DFT results

Task: estimate the RPBE result for the (001) surface of La6Fe9Al4As [I4/mcm].
Answer: N adsorption energy (RPBE) -2.30 eV

Q: What does RPBE give for the (010) surface of YRhCd2 [Cmcm]?
A: The N adsorption energy (RPBE) is -0.38 eV.

Task: estimate the RPBE result for the Mn6BP(2 0 -1) surface [C2, #5].
Answer: N adsorption energy (RPBE) -0.56 eV

Task: estimate the RPBE result for the (001) surface of Pb3O2Br2 [C2/m].
Answer: N adsorption energy (RPBE) 3.96 eV

Task: estimate the RPBE result for the MgFeIr(1 0 1) surface [Imma, #74] (slab: large).
Answer: N adsorption energy (RPBE) 0.10 eV, O adsorption energy (RPBE) -0.78 eV and RPBE adsorption energy difference E_ads(N) − E_ads(O) 0.88 eV

Task: estimate the RPBE result for Th4GeSb3 [P2/c, #13].
Answer: N adsorption energy (RPBE) -1.05 eV

Task: estimate the RPBE result for the Ti3InB(1 0 0) surface [Pm-3m, #221].
Answer: N adsorption energy (RPBE) -3.16 eV

Task: estimate the RPBE result for the (02-21) surface of Zr2NiAl3 [R-3m].
Answer: N adsorption energy (RPBE) -1.84 eV

Q: What does RPBE give for the (100) surface of NaCo2Si3 [Cmcm]?
A: The N adsorption energy (RPBE) is -0.85 eV.

Task: estimate the RPBE result for the Zn2FeCr3O8(0001) surface [R-3m, #166].
Answer: N adsorption energy (RPBE) 1.05 eV

Task: estimate the RPBE result for the PrZnGe(10-14) surface [P6_3/mmc, #194].
Answer: N adsorption energy (RPBE) -0.69 eV

Q: What does RPBE give for the TmRu3B2(10-10) surface [P6/mmm, #191]?
A: The N adsorption energy (RPBE) is -1.22 eV.